When scheelite-type barium tungstate in I41/a is calculated with HSE06, the total magnetic moment per atom is 0.00 Bohr magnetons per atom.

We ran HSE06 on orthorhombic perovskite terbium scandate (remark: 4f moments left out) and found that its total magnetic moment per atom is 0.00 Bohr magnetons per atom.

When rhombohedral sodium indium selenide (NaInSe2) in R-3m is calculated with r²SCAN, the total magnetic moment per atom is 0.00 Bohr magnetons per atom.

When MnSb4O12 in P2 is calculated with r²SCAN+U (remark: the magnetic order is undecided), the total magnetic moment per atom is 0.18 Bohr magnetons per atom.

When Cd3BeSe4 in I-42m is calculated with HSE06, the total magnetic moment per atom is 0.00 Bohr magnetons per atom.

We ran PBEsol on BaRhBi in C2/m and found that its total magnetic moment per atom is 0.00 Bohr magnetons per atom.

We ran r²SCAN on hexagonal ditungsten trinitride (W2N3) in P63/mmc and found that its total magnetic moment per atom is 0.00 Bohr magnetons per atom.

When orthorhombic thorium rhodium carbide (ThRhC2) in Amm2 is calculated with r²SCAN, the total magnetic moment per atom is 0.00 Bohr magnetons per atom.

When ZrO2 in P42/nmc is calculated with r²SCAN+rVV10, the total magnetic moment per atom is 0.00 Bohr magnetons per atom.

When ruarsite (RuAsS) in P21/c is calculated with HSE06+D3, the total magnetic moment per atom is 0.00 Bohr magnetons per atom.

When orthorhombic yttrium palladium oxide (Y3PdO) in Cmcm is calculated with r²SCAN (remark: the magnetic order is undecided), the total magnetic moment per atom is 0.00 Bohr magnetons per atom.

When BaB6 in Pm-3m is calculated with r²SCAN, the total magnetic moment per atom is 0.00 Bohr magnetons per atom.

We ran r²SCAN+D4 on rhombohedral Ge4As2Te7 in R-3m and found that its total magnetic moment per atom is 0.00 Bohr magnetons per atom.

When cubic nickel (Ni) in Fm-3m is calculated with r²SCAN, the total magnetic moment per atom is 0.75 Bohr magnetons per atom. Experiment gives it a saturation moment per atom of 0.61 μB (fcc, 298 K).

We ran r²SCAN on tetragonal intermetallic YTa2Ga4 in I4/mmm and found that its total magnetic moment per atom is 0.00 Bohr magnetons per atom.

When V2WMo in F-43m is calculated with r²SCAN, the total magnetic moment per atom is 0.00 Bohr magnetons per atom.